compound; symmetry; case; method; remark; result
CsSnBr3; Pm-3m; on the lattice of CsSnI3; PBE+SOC; -; "shear modulus (Hill average) 5.17 GPa; Young's modulus (Hill average) 12.33 GPa; elastic constant C11 15.04 GPa; elastic constant C12 2.47 GPa; elastic constant C44 4.54 GPa"
Hg4SeS3; No. 215; -; LDA; doubtful; "shear modulus (Hill average) 14.25 GPa; Young's modulus (Hill average) 39.74 GPa; elastic constant C11 72.37 GPa; elastic constant C12 58.21 GPa; elastic constant C44 22.68 GPa; Poisson's ratio (Hill average) 0.395"
Sc2In2AlN5; R3m; -; PET-OMat-S (machine-learned potential); -; "shear modulus (Hill average) 112.1 GPa; Young's modulus (Hill average) 280.2 GPa; elastic constant C11 354.0 GPa; elastic constant C12 122.7 GPa; elastic constant C13 85.20 GPa; elastic constant C33 388.6 GPa"
Sc2PbSnO6; No. 146; -; MACE-MPA-0 (machine-learned potential); -; "shear modulus (Hill average) 54.88 GPa; Young's modulus (Hill average) 145.4 GPa; elastic constant C11 237.2 GPa; elastic constant C12 121.0 GPa; elastic constant C13 89.78 GPa; elastic constant C33 185.6 GPa"